Calculated properties

[transition-state theory on HSE06-D3(BJ)//r2SCAN+rVV10 with a ωB97M-V cluster correction] α-cristobalite SiO2(101) with 2.4 OTMS and 2.4 OH per nm², reaction O-H* + InMe3 → O-InMe2* + CH4 (first ligand exchange), simulation box cross-sectional area: 1.63 nm2 (remark: r2SCAN+rVV10 missed its lab check on barriers): lg(r/s⁻¹) per vacant site for reaction from the gas phase at 100 °C and 1 Torr = -2.7, lg(r/s⁻¹) per vacant site for reaction from the gas phase at 200 °C and 1 Torr = -2.3, lg(r/s⁻¹) per vacant site for reaction from the gas phase at 300 °C and 1 Torr = -2.0, lg(r/s⁻¹) per vacant site for reaction from the gas phase at 400 °C and 1 Torr = -1.8, base-10 logarithm of the forward reaction rate constant (s⁻¹) from the adsorbed complex at 100 °C = 1.8, base-10 logarithm of the forward reaction rate constant (s⁻¹) from the adsorbed complex at 200 °C = 4.0
[transition-state theory on rev-vdW-DF2//r2SCAN+rVV10] NH2/NH-terminated β-Si3N4(0001) (6.0 NH2 nm⁻², 6.0 NH nm⁻²), reaction N-SiCl3* + NH2 → N-SiCl2(NH2)* + Cl (ligand's substitution by a radical; following N-H* + SiCl4 → N-SiCl3* + HCl; the grafted Si is bonded to one NH of the surface), slab model with a 1.50 nm² lateral cell (remark: not checked against measurements; the products lie above the transition state): log rate (base 10, s⁻¹ per free site) with the gas at 1 Torr as the initial state, at 200 °C = 1.2, log rate (base 10, s⁻¹ per free site) with the gas at 1 Torr as the initial state, at 300 °C = 1.4, log rate (base 10, s⁻¹ per free site) with the gas at 1 Torr as the initial state, at 400 °C = 1.6, common logarithm of the rate constant in s⁻¹ for going from the path's initial state over the barrier at 100 °C = 6.5, common logarithm of the rate constant in s⁻¹ for going from the path's initial state over the barrier at 200 °C = 7.5, common logarithm of the rate constant in s⁻¹ for going from the path's initial state over the barrier at 300 °C = 8.1